La diffusing by the vacancy mechanism in Nb2N (niobium subnitride) (space group P-31m) (on Nb's site, paired with a vacancy of Nb) was studied in r2SCAN meta-GGA, where its Bader atomic charge of lanthanum in the transition-state configuration equals 1.14 e, its transition-state lanthanum magnetic moment equals 0 μ_B, its saddle-point relaxation volume equals 9.2 Å^3, its shortest La–N separation in the transition-state geometry equals 2.39 angstrom and its shortest La–Nb separation in the transition-state geometry equals 2.98 angstrom. a single La interstitial in low-density amorphous SiO2 (charge +1, mean over cells) was studied in r2SCAN meta-GGA (remark: the glass is a bond-switching model; charge or spin leaves the guest in some cells), where its Bader charge of La at the transition state of migration equals 2.16 e, its net spin moment at the transition state of migration equals 0.0 μ_B, its first-neighbor distance of La at the saddle point for migration equals 2.04 angstrom and its elastic strain energy of the glass network at the migration transition state equals 8.41 eV.